We ran DD-RSH-CAM on interstitial Cu in In4AsP3 in P-43m (an ordered alloy) (remark: a lower state may be missing; this method missed its lab check) and found that its highest thermodynamically stable charge state is 1 e and its minimum stable charge q_min is 0.00 e. When the Li_Si defect in 3C-SiC in F4̄3m, no. 216 is calculated with DD-RSH-CAM, the highest thermodynamically stable charge state is 1 e. When Be on Ge's site in GeSi3 in P-4m2 (an ordered alloy) is calculated with DD-RSH-CAM (remark: a further charge may be stable; this method missed its lab check), the highest thermodynamically stable charge state is 0.00 e and the minimum stable charge q_min is -2 e. We ran DD-RSH-CAM on the Kᵢ defect in diamond cubic Si in Fd3̄m, no. 227 (remark: a lower state may be missing; this method missed its lab check) and found that its highest thermodynamically stable charge state is 1 e and its minimum stable charge q_min is 0.00 e. When the Sn_Y defect in bixbyite Y₂O₃ (site 8a, first coordination shell 6 × O, average site–O distance 2.28 Å) is calculated with DFT-HSE06 (remark: a further charge may be stable; this method missed its lab check), the highest thermodynamically stable charge state is 1 e. When the Znᵢ defect in BN in F4̄3m, no. 216 is calculated with DFT-HSE06 (remark: a lower state may be missing; a further charge may be stable; this method missed its lab check), the highest thermodynamically stable charge state is 2 e. When the Hf_Zr defect in t-ZrO₂ is calculated with r²SCAN with HSE06 band edges (remark: the carriers may be the host's own; a charge may not be stable), the highest thermodynamically stable charge state is 2 e. We ran DFT-HSE06 on the Ag_Mo defect in 2H-MoS₂ in P6₃/mmc, no. 194 (remark: a further charge may be stable) and found that its highest thermodynamically stable charge state is 0.00 e.